DFT results

SrB2PtO6 [R-3] by PBEsol => elastic Debye temperature 419.5 K
IrPtSi2 [Pmc21] by HSE06 => elastic Debye temperature 404.6 K
SrCo2NiF8 [P2/m] by PBEsol (remark: not the ground state) => elastic Debye temperature 349.5 K
SrAsP2 [P-1], using the BaAsP2 cell parameters by PBEsol => elastic Debye temperature 255.5 K
AuBiTe [C2/c] by r2SCAN => elastic Debye temperature 143.8 K
La6As2P3Te [C2/m] by r2SCAN => elastic Debye temperature 295.3 K
LiHg2GaSe4 [I-4] by WC => elastic Debye temperature 164.8 K
LiIrS2 [P-3m1] by r2SCAN => elastic Debye temperature 342.1 K